## single Zr atom on freestanding 1H-phase WS2 monolayer with both S atoms removed from each of two neighbouring columns, saddle-point geometry for through-sheet diffusion
r²SCAN+rVV10 results
perpendicular distance from the mid-plane of the sheet: 0.25 angstrom
q_Bader(Zr): 1.32 e
site-projected moment of Zr (Hirshfeld scheme): 0.13 μ_B
total spin magnetic moment: 0.0 μ_B
shortest Zr–W interatomic distance: 2.33 angstrom
shortest Zr–S interatomic distance: 2.65 angstrom

## O at an interstitial site in amorphous In-Zn oxide (In:Zn = 5:1 at. ratio), site adopting a peroxide structure at charge 0, where one O sits 2.26 and 2.33 Å from two In and the other sits 2.06 Å from Zn and 2.29 and 2.36 Å from two In, electron chemical potential at the CBM, energies relative to ½O2
r²SCAN results
remark: a learned potential made the glass; not checked against measurements, and a related check on crystals missed; one site in one model; includes a lasting rearrangement of the glass
E_f (q = -2): -0.67 eV